Simulation summary

At the a mean-field microkinetic model on optB88-vdW//rev-vdW-DF2 (worse than guessing on published processes) level, thermal ALD of Rh on Rh(211) from Rh(acac)(CO)2, then O2 (doses: 10 Pa for 2 s then 100 Pa for 10 s, with 5 s purges, acac: acetylacetonate) (remark: this model missed its lab check; every site acts as a step edge in the model; the precursor already loosens a ligand as it lands; the model has no sink for the precursor's carbon, so any that stays limits growth; saturation is unsure, as dense layers rebuild the surface) shows a low-temperature edge of the ALD window for temperatures scanned from 50 to 400 °C of 125 °C.
At the a mean-field microkinetic model on r²SCAN+rVV10//rev-vdW-DF2 (worse than guessing on published processes) level, thermal atomic layer deposition of ruthenium on the Ru(0001) surface with Ru(tmm)(CO)₃ followed by O₂ and then NH₃ (doses: 10 Pa for 2 s then 100 Pa for 10 s then 100 Pa for 10 s, with 5 s purges, tmm: trimethylenemethane) (remark: this model missed its lab check; the model has no sink for the precursor's carbon, so any that stays limits growth) shows a low-temperature edge of the ALD window for temperatures scanned from 50 to 400 °C of 150 °C.
At the a mean-field microkinetic model on optB88-vdW//rev-vdW-DF2 (worse than guessing on published processes) level, thermal ALD growth of Ir on Ir(211) with the (η⁵-C5H5)Ir(CO)2 half-cycle followed by the H₂O half-cycle (doses: 10 Pa for 2 s then 100 Pa for 10 s, with 5 s purges) (remark: this model missed its lab check; every site acts as a step edge in the model; the precursor already loosens a ligand as it lands; the model has no sink for the precursor's carbon, so any that stays limits growth; near this end, a gap in growth may be false, as a full layer can jam in the model) shows a low-temperature edge of the ALD window for temperatures scanned from 50 to 400 °C of 250 °C.
According to a mean-field microkinetic model on rev-vdW-DF2 (worse than guessing on published processes), Mo deposition on Mo(111) by thermal ALD (first pulse Mo((CH₃)₃CN)2(N(CH₃)₂)2, second pulse O₃) (doses: 10 Pa for 2 s then 100 Pa for 10 s, with 5 s purges) (remark: this model missed its lab check; the model has no sink for the precursor's carbon, so any that stays limits growth; saturation is unsure, as dense layers rebuild the surface; rests on which adsorbates are assumed to crowd each other; the precursor may go on decomposing, so the real window may end far lower; the film may be impure; by-products leave only because the model's crowding weakens their binding) has a low-temperature edge of the ALD window for temperatures scanned from 50 to 400 °C of 375 °C.